{"formula": "AgAlBaH6", "sg": "F-43m", "xc": "TPSS", "density of states within about 0.4 eV of the Fermi level [states/eV per atom]": 0.043}
{"formula": "orthorhombic BCr", "xc": "GGA-PBEsol", "density of states within about 0.4 eV of the Fermi level [states/eV per atom]": 0.686}
{"formula": "Ge2Na2O7Zr", "sg": "P-1", "case": "fluorine at the oxygen position (F_O) (site 4 of 7), substitution level 1/14", "xc": "GW (G₀W₀@r2SCAN)", "theoretical gap between filled and empty levels [eV]": 2.826}
{"formula": "Ba3CaFe2O9", "sg": "P-3m1", "xc": "PBEsol+U", "largest spin moment on one atom [μB]": 3.076}
{"formula": "ordered LiBr0.5I0.5", "sg": "I-42d", "xc": "LDA", "theoretical smallest direct gap [eV]": 4.088}
{"formula": "ZrPtGe", "sg": "Pnma", "xc": "GGA-PBEsol", "remark": "doubtful: the average over energy may be far from the value at the Fermi level itself, and can even change the other way", "density of states within about 0.4 eV of the Fermi level [states/eV per atom]": 0.284}
{"formula": "ordered Hf0.5Ti0.5NbO4", "sg": "Pm", "case": "fluorine at the oxygen position (F_O) (site 4 of 8), substitution level 1/16", "xc": "PBEsol+DMFT", "largest lasting moment of a d shell in the paramagnet [μB]": 0.196, "largest instantaneous moment of a d shell [μB]": 1.460}
{"formula": "CdZn3S3Se", "sg": "Amm2", "case": "neutral S vacancy (next to 1 Cd and 3 Zn), 32-atom cell", "xc": "LDA", "theoretical widest gap near the Fermi level [eV]": 1.562, "theoretical gap between filled and empty levels [eV]": 1.562}
{"formula": "Au4Ca3Y", "sg": "Im-3m", "case": "sodium at the calcium position (Na_Ca), substitution level 1/12", "xc": "r2SCAN+SOC", "density of states within about 0.4 eV of the Fermi level [states/eV per atom]": 0.549}
{"formula": "HfO2", "sg": "P42/nmc", "case": "(100) surface, 7.1 Å film", "xc": "PET-OMat-S+D3(BJ) (machine-learned potential)", "remark": "doubtful: the cells may differ in a second way, such as a distortion that only some of them made, so their differences needn't come from the stated change", "surface energy [J/m2]": 1.38}
{"formula": "MgSc2Se", "sg": "R-3m", "xc": "PET-OMat-S (machine-learned potential)", "lowest optical phonon at the zone centre (negative if imaginary) [cm⁻¹]": 139.4}
{"formula": "BaSnS3", "sg": "Pnma", "case": "(010) surface, 7.9 Å film", "xc": "LDA", "remark": "doubtful: it includes the strain energy of another functional's geometry", "surface energy [J/m2]": 0.67}
{"formula": "(110) CoRh4 surface", "sg": "I4/m", "case": "8.3 Å thick film", "xc": "r²SCAN", "surface energy [J/m2]": 2.67}
{"formula": "Mg2Pd3Sn", "sg": "P-3m1", "xc": "PET-OMat-S (machine-learned potential)", "remark": "without LO-TO splitting", "highest zone-center phonon frequency [cm-1]": 250}
{"formula": "(110) CuPt2Ti surface", "sg": "P4/mmm", "case": "6.8 Å thick film", "xc": "r²SCAN", "mean distance to the nearest neighbour [Å]": 2.611, "distance between the film's outermost nuclei [Å]": 4.646, "shortest distance between two atoms [Å]": 2.560}
{"formula": "Ge7Sn5", "sg": "P3m1", "case": "neutral copper interstitial (Cu_i), tin-rich, 36 atoms/cell", "xc": "mBEEF", "remark": "doubtful: it includes the strain energy of another functional's geometry", "formation energy [eV]": 0.92}